DFT results

According to rev-vdW-DF2//r2SCAN+rVV10, the reaction 1/2 Br2(g) → Br(surface) on initially bare Cu(110), after adsorbing 5.6 Br per nm² (0.72 nm² cell) (remark: r2SCAN+rVV10 missed its lab check) has an avg. reaction energy, zero to current coverage of -2.06 eV and a mean reaction energy between 2.8 nm⁻² and this coverage of -2.09 eV.
At the ωB97M-V//ωB97X-D3(BJ) level, the pre-reactive complex of the abstraction ZrF<sub>4</sub> + SiH<sub>3</sub> → ZrF<sub>3</sub> + SiH<sub>3</sub>F in the gas phase (multiplicity = 2) (remark: not checked against measurements) shows a relative enthalpy ΔH at 298 K (isolated reactants taken as zero) of -8.8 kJ mol⁻¹.
At the RPBE on rescaled r2SCAN geometries level, H migration by the interstitial mechanism in Ta2N (space group P-31m) (remark: not checked against measurements; reaching this path from the most stable site may cost more) shows a diffusion barrier in the (001) plane without zero-point correction of 0.44 eV and a migration energy E<sub>m</sub> within the (001) plane including r2SCAN ZPE of 0.52 eV.
At the r2SCAN on r2SCAN+rVV10 geometries level, a C atom (in C6H6N; bonded to H and 2 C, and to Ru of the surface; C-C 1.43 to 1.44 Å, C-surface Ru 2.17 Å; one of 3 alike) of the adsorbed product of the step aniline → NHPh* + H* (aniline dissociates at a bond to H) on pristine Ru(0001) (at a coverage of 0.99/nm²) (remark: the product may have lower forms) shows a ground-state q<sub>Bader</sub>(C) of -0.11 e, a Bader charge on C in the core-hole state, including the charge of the hole of -1.23 e, a change in adsorbate Bader electron population from the ground state to the core-hole state (overestimates electron transfer) of 0.83 and a difference between the highest and lowest initial-state C 1s shifts of like atoms of 0.10 eV.